Crystal	Space group	Functional	Remark	V/N [Å³ per atom]
Zr6RuTeSe	P-6	r2SCAN	-	20.8
In2Ga2S3Se	Cm	rev-vdW-DF2	-	25.0
ordered NbMo0.5W0.5Se4	Pm	GFN1-xTB (tight binding)	doubtful: it relaxed to a cell whose proportions differ from the given one's by over 8%	18.3
TaRh2	Cmmm	PET-OMat-S (machine-learned potential)	-	15.2
Mg3V2O8	R-3m	HSE06	-	11.1
LaCe3In2Ge4	Amm2	r2SCAN	doubtful	25.4
Cu2SiS3	Imm2	HSE06	-	17.8
PdAs2O6	P-31m	PBEsol	-	10.6